formula	symmetry	case	functional	Eb (positive = bound) for EF = Ev + Eg/2 [eV]	Eb (positive = bound) for n-type limit, EF = Ec [eV]	Eb (positive = bound) for neutral pair from neutral constituents [eV]
monoclinic HfO2	P21/c	pair made of Mg incorporated on the Hf sublattice and Sc incorporated on the Hf sublattice	HSE06	-0.35	-0.35	0.73